First-principles data

Task: estimate the r2SCAN result for Sc5Ga2Sn2 (space group Cmce).
Answer: nearest neighbours (Ga–Ga) 2.59 Å, nearest neighbours (Sc–Ga) 2.84 Å and nearest neighbours (Sc–Sn) 2.93 Å

Q: What does r²SCAN+U give for CsGaNpBr₆ (space group P312)?
A: The nearest neighbours (Np–Br) is 2.78 Å, the nearest neighbours (Ga–Br) is 3.08 Å and the nearest neighbours (Cs–Br) is 3.65 Å.

Task: estimate the r2SCAN result for NaHgBF₄ (space group C2/m).
Answer: nearest neighbours (B–F) 1.39 Å, nearest neighbours (Na–F) 2.23 Å and nearest neighbours (Hg–Hg) 3.15 Å

Task: estimate the r2SCAN result for HfPd₃ (space group R3̄m).
Answer: nearest neighbours (Pd–Pd) 2.77 Å and nearest neighbours (Hf–Pd) 2.80 Å